DFT results

According to r2SCAN, CaSrSi [Pnma] has a quadrupole coupling size (Ca) of 0.820 MHz, a highest NQR line (Ca) of 0.174 MHz, a field gradient Vzz (Si) of -0.47 ×10²¹ V/m² and a field gradient's asymmetry (Si) of 0.84.

According to r2SCAN, GaEuGe [P63/mmc] has a quadrupole coupling size (Ge) of 15.0 MHz and a highest NQR line (Ge) of 2.50 MHz.

At the r2SCAN+U level, USr2NaF8 [I4/mmm] shows a quadrupole coupling size (Sr) of 4.83 MHz, a highest NQR line (Sr) of 0.805 MHz, a field gradient Vzz (F) of 1.48 ×10²¹ V/m² and a field gradient's asymmetry (F) of 0.06.

According to r2SCAN, Au4YCa2Ba [R-3m] has a quadrupole coupling size (Ca) of 1.97 MHz, a highest NQR line (Ca) of 0.422 MHz and a field gradient Vzz (Y) of -0.03 ×10²¹ V/m².

According to r2SCAN, GaMg3Ba2 [R-3m] has a quadrupole coupling size (Mg) of 1.71 MHz, a highest NQR line (Mg) of 0.503 MHz, a field gradient Vzz (Ga) of 4.74 ×10²¹ V/m², a field gradient's asymmetry (Ga) of 0.00, a quadrupole coupling size (Ga) of 19.6 MHz and a highest NQR line (Ga) of 9.80 MHz.

According to r2SCAN, GaCuZr4 [P4/mcc] has a quadrupole coupling size (Cu) of 8.13 MHz, a highest NQR line (Cu) of 4.07 MHz, a field gradient Vzz (Ga) of 6.80 ×10²¹ V/m², a field gradient's asymmetry (Ga) of 0.00, a quadrupole coupling size (Ga) of 28.1 MHz and a highest NQR line (Ga) of 14.1 MHz.

According to r2SCAN, GaBaON [Pca21] has a quadrupole coupling size (Ga) of 21.4 MHz, a highest NQR line (Ga) of 12.2 MHz, a field gradient Vzz (O) of 3.95 ×10²¹ V/m², a field gradient's asymmetry (O) of 0.49, a quadrupole coupling size (O) of 2.45 MHz and a highest NQR line (O) of 0.703 MHz.

According to r2SCAN, PdAu5In2 [Pbam] has a quadrupole coupling size (In) of 23.4 MHz and a highest NQR line (In) of 3.90 MHz.

At the r2SCAN+rVV10 level, C16H16CaO5S [Cmc21] shows a quadrupole coupling size (S) of 34.2 MHz and a highest NQR line (S) of 17.6 MHz.

According to r2SCAN, CuPd4Sb2 [P4/mmm] has a quadrupole coupling size (Cu) of 2.77 MHz and a highest NQR line (Cu) of 1.38 MHz.

According to r2SCAN, HfSc2C2 [R-3m] has a quadrupole coupling size (Hf) of 275 MHz, a highest NQR line (Hf) of 58.9 MHz, a field gradient Vzz (C) of 0.33 ×10²¹ V/m² and a field gradient's asymmetry (C) of 0.00.

According to r2SCAN, NiPdPtCu [I-4m2] has a quadrupole coupling size (Pd) of 44.5 MHz, a highest NQR line (Pd) of 13.3 MHz, a field gradient Vzz (Cu) of -0.73 ×10²¹ V/m², a field gradient's asymmetry (Cu) of 0.00, a quadrupole coupling size (Cu) of 3.87 MHz and a highest NQR line (Cu) of 1.93 MHz.